ZnMg5O6 in Cm was studied in LDA (remark: doubtful: it includes the strain energy of another functional's geometry), where its formation energy per atom equals -2.83 eV per atom. Within GGA-PBE, SnZnPAs in I2_12_12_1 is found to have an average volume per atom of 24.7 A^3/atom. Al4ZnPt in I422 (-1.6% uniaxial deformation along [001]) was studied in PET-OMAD-S (machine-learned potential), where its average volume per atom equals 15.8 A^3/atom. Within GGA-PBEsol, awaruite (FeNi3) (biaxially strained by +2.4% in the (001) plane) is found to have a crystallographic density Dx of 8.915 g/cc, a mean nearest-neighbor separation of 2.461 Å, a shortest Fe nearest-neighbour distance of 2.461 Å, a d_max from Fe to its first coordination shell of 2.525 Å and a lattice strain Δd/d0 of the (001) planes of -2.789 %. MoTiN2 in P6_3/mmc was studied in LDA, where its formation energy per atom equals -1.39 eV per atom. Au2PbPBi in Amm2 was studied in LDA (remark: doubtful: it includes the strain energy of another functional's geometry), where its formation energy per atom equals 0.25 eV per atom. AlY2P3 in P-6m2 was studied in GGA-PBEsol, where its average volume per atom equals 20.4 A^3/atom. PdMgF4 in Cmmm (biaxially strained by -1% in the (010) plane) was studied in PW91, where its average volume per atom equals 12.8 A^3/atom. Within rev-vdW-DF2, Cd7SnS2Se6 in P4mm is found to have a crystallographic density Dx of 6.529 g/cc, a mean nearest-neighbor separation of 2.799 Å, a lattice parameter a of 4.016 Å, a cell parameter along the c axis of 22.77 Å and an average nearest-neighbor distance at the 3-coordinate Cd site of 2.822 Å. Within GGA-PBEsol, NiCoSi4 in R-3m (biaxially strained by -2% in the (10-10) plane) is found to have a lattice parameter a of 3.798 Å, a cell parameter along the c axis of 36.33 Å, a crystallographic density Dx of 5.146 g/cc, a mean nearest-neighbor separation of 2.257 Å, a shortest Co nearest-neighbour distance of 2.216 Å and a d_max from Co to its first coordination shell of 2.324 Å. Within RPBE, simple cubic Sb (under 0.5 GPa) is found to have a bulk elastic modulus of 55 GPa. Experiment gives Sb (R-3m) at ambient pressure a bulk modulus of 39.8 GPa. SnTiS2Se2 in P3m1 was studied in rev-vdW-DF2, where its formation energy per atom equals -0.82 eV per atom.